DFT results

Calculations on As substituting for Si at the Σ5 (001) twist grain boundary in diamond-cubic Si (charge +1e, solute coverage 1/1.48 nm⁻²) with GGA-PBEsol (remark: not checked against measurements; no finite-size charge correction) yield a segregation energy from a substitutional site in bulk Si (negative if bound) (most stable site) of -0.24 eV.